Simulation summary

Q: What does r2SCAN meta-GGA give for GaAlPSb (space group P-4m2)?
A: The mean electron effective mass is 0.15 electron masses.

Task: estimate the DFT-LDA result for BeZn2S3 (space group Imm2) (remark: doubtful).
Answer: mean electron effective mass 0.42 electron masses

Q: What does r2SCAN+D3(BJ)-ATM give for Sr6GeO8 (space group Fm-3m)?
A: The mean electron effective mass is 0.40 electron masses.

Task: estimate the HLE17 result for AlB3P3As (space group Pm).
Answer: mean electron effective mass 0.39 electron masses

Task: estimate the DFT (PBEsol) result for Cs4Li4PoTe3 (space group I4mm).
Answer: mean electron effective mass 0.22 electron masses

Task: estimate the DFT (PBEsol) result for MgHgZn3S3Te2 (space group Cm).
Answer: mean electron effective mass 0.11 electron masses

Task: estimate the HSE06+D3(BJ) result for CoZnI3Br (space group P1) (remark: doubtful).
Answer: mean electron effective mass 3.26 electron masses

Q: What does DFT (PBEsol) give for Na2PbGeSe4 (space group Cm)?
A: The mean electron effective mass is 0.31 electron masses.

Q: What does r2SCAN meta-GGA give for PGaSO6 (space group P312)?
A: The mean electron effective mass is 0.54 electron masses.

Task: estimate the r2SCAN meta-GGA result for In3Ga2P2Sb3 (space group C2).
Answer: mean electron effective mass 0.04 electron masses

Task: estimate the r2SCAN-L result for diphosphorus triselenide (space group P-3m1) (remark: doubtful: the gap is so narrow that the bands may be inverted).
Answer: mean electron effective mass 0.10 electron masses

Q: What does PBEsol+U give for LaY2Cu3O6 (space group C2/m)?
A: The mean electron effective mass is 0.70 electron masses.

Task: estimate the optB88-vdW result for Cs4OBrI (space group I4mm).
Answer: mean electron effective mass 0.35 electron masses

Q: What does BLYP give for ZnCdAl2As2O2 (space group P2_1)?
A: The mean electron effective mass is 0.11 electron masses.

Q: What does r2SCAN+D3(BJ) give for InAl3Se4 (space group P6_3mc)?
A: The mean electron effective mass is 0.50 electron masses.

Q: What does DFT (PBEsol) give for YAl2CNO (space group R-3m) (remark: doubtful: the gap is so narrow that the bands may be inverted)?
A: The mean electron effective mass is 0.35 electron masses.